Calculated properties

Q: What does HSE06 give for Br12CHf6 [R-3, no. 148]?
A: The computed band-gap energy is 0.90 eV.

Task: estimate the r²SCAN result for a (20-21) slab of HfZr2 [P-6m2, no. 187].
Answer: surface energy γ 1.86 J/m2

Task: estimate the the study of a defect (r²SCAN, against HSE06's band edges) result for the point defect N_O in O12PbRb4U3 [Im-3m, no. 229].
Answer: defect formation energy (DFE) with E_F at the center of the band gap, under defect-favoring growth conditions 3.45 eV

Q: What does r²SCAN with independent particles and G0W0's gap, at 589 nm give for SrY2O4 [Fd-3m] (gap: G0W0, wavelength: 589, thickness: 500)?
A: The refractive index n at 589 nm (below the direct band gap) is 1.82 and the birefringence Δn at 589 nm for a photon energy below the direct gap is 0.000.

Task: estimate the r²SCAN result for a (0001) slab of AsS2Zr2 [R-3m, no. 166].
Answer: surface energy γ 0.04 J/m2

Q: What does r²SCAN give for Cl6CuGaMg [Cc, no. 9]?
A: The net magnetic moment μ is 0.00 Bohr magnetons per atom.

Task: estimate the a learned potential, which relaxed it where DFT didn't result for Ba2Sc3Rh9 [Immm].
Answer: volume of the structure optimised with an ML potential alone 18.64 Å³/atom, formation energy E_f from a purely MLIP-based relaxation -0.473 eV per atom and ML-predicted energy above hull at the ML-relaxed geometry 85 meV per atom

Q: What does r²SCAN+rVV10 give for HgO4U [Cmmm, no. 65]?
A: The bulk modulus K is 86 GPa.

Q: What does VASP (PBEsol) give for ZnTe with 10% CdTe, doped with 10^16.7 cm⁻³ Na and 10^17.4 cm⁻³ O, grown at 700 °C with anion share 0?
A: The log10 of the hole concentration in cm⁻³ is 17.00, the acceptor transition level relative to the VBM is 0.0452 eV, the log10(compensating charge concentration [cm^-3]) is 14.05, the log10 dopant solubility [cm^-3] is 18.05 and the solute supersaturation Δμ is 0.648 eV.

Task: estimate the HSE06 momentum matrix elements and transition energies result for the Na-S defect in Al30In6N36.
Answer: coefficient of radiative electron capture 0.147 10⁻¹³ cm³/s

Q: What does r²SCAN give for H3SnZr2 [P4/nmm, no. 129]?
A: The mean atomic volume is 13.3 Å³/atom.

Task: estimate the r²SCAN+rVV10 result for AlFO4Sr3 [I4/mcm, no. 140].
Answer: formation energy from the elements -3.42 eV per atom